Calculated properties

Co17Yb2 [#194] / DFT-r2SCAN / total magnetic moment per atom 1.57 Bohr magnetons per atom [experiment: saturation moment per atom 1.08 μB (Th2Ni17 type, 4.2 K)]
Au2GdTh [#31], Mössbauer signal from 155Gd nuclei / DFT-r2SCAN / Gd Mössbauer isomer shift with respect to a source in SmPd3 0.26 mm/s / Gd quadrupole coupling constant 3.30 mm/s / Gd-site V_zz 7.50 ×10²¹ V/m² / asymmetry parameter of the electric field gradient at Gd 0.42
OSTh [#129] / r2SCAN shifted to the HSE06 gap / calculated absorption onset energy minus bandgap 1.35 eV / direct absorption onset at α = 10 μm⁻¹ 4.09 eV / α_dir(589 nm) 0.00 per μm / limiting efficiency of a 0.5-micrometre-thick solar cell based on the direct absorption spectrum 1.5 %
Co5TaTi4 [#123] / DFT-r2SCAN / color coordinate L* 75 / a* (CIELAB colour) 1 / b* (CIELAB color) -4 / CIELAB chroma 4
Pd3Sr2Zn6 [#189] / DFT-r2SCAN / average atomic basin volume of strontium from Bader analysis 18.6 Å^3 / average atomic basin volume of palladium from Bader analysis 24.9 Å^3 / average atomic basin volume of zinc from Bader analysis 17.3 Å^3
BrCrLi6O5 [#119] / r2SCAN+U / NN Cr–O separation 1.70 Å / NN Li–O separation 1.94 Å / NN Li–Br separation 2.98 Å
B2MnW [#38] / DFT-r2SCAN / formation energy -0.44 eV atom⁻¹
Ag7Zn5In [Imm2] / DFT-r2SCAN / number of 5p electrons per indium atom in filled states 2.8 / occupied In 5p band centre relative to E_F -2.87 eV
YPdAsO [P4/nmm] / DFT-r2SCAN / number of 4p electrons per arsenic atom in filled states 3.6 / occupied As 4p band centre relative to E_F -3.87 eV / number of 2p electrons per oxygen atom in filled states 4.9 / occupied O 2p band centre relative to E_F -4.62 eV
Co4Ge12Ho7In [#83] / DFT-r2SCAN / average atomic basin volume of holmium from Bader analysis 16.2 Å^3 / average atomic basin volume of cobalt from Bader analysis 13.8 Å^3 / average atomic basin volume of indium from Bader analysis 26.0 Å^3 / average atomic basin volume of germanium from Bader analysis 20.4 Å^3
Bi2CsPb2Rb [#44] / r2SCAN+rVV10 / NN Bi–Bi separation 3.05 Å / NN Pb–Bi separation 3.12 Å / NN Rb–Pb separation 4.03 Å / NN Cs–Bi separation 4.11 Å
Cl6H4NOs [#2] / r2SCAN+rVV10 / number of 2p electrons per nitrogen atom in filled states 4.2 / band center ε_2p − E_VBM of occupied N states -8.03 eV / number of 1s electrons per hydrogen atom in filled states 0.4 / band center ε_1s − E_VBM of occupied H states -8.03 eV / number of 5d electrons per osmium atom in filled states 5.8 / band center ε_5d − E_VBM of occupied Os states -3.79 eV